PbZrO3 (space group Pbam) was studied in HSE06 with spin-orbit coupling, where its share of Rashba's pattern in the conduction edge's spins in HSE06 equals 0.00 %, its valley splitting of the valence edge in HSE06 equals 0.000 meV and its excess of the least direct gap over the band gap with spin-orbit coupling in HSE06 equals 0.00 eV.